Computed values

| compound | case | functional | remark | quadrupole coupling C_Q of ¹⁷O [MHz] |
|---|---|---|---|---|
| amorphous InGaZnO4 | O atom (bonded to 3 In and 2 Ga; 3.87 Å from the defect) at interstitial H (charge +1; as a hydroxyl; nearest metals In at 2.5 Å, Ga at 2.6 Å, Ga at 2.7 Å, Zn at 2.7 Å and In at 3.0 Å) | LAK on r²SCAN geometries | such values missed their lab check; a learned potential made the glass; the sign means little, as η is near 1 | -2.24 |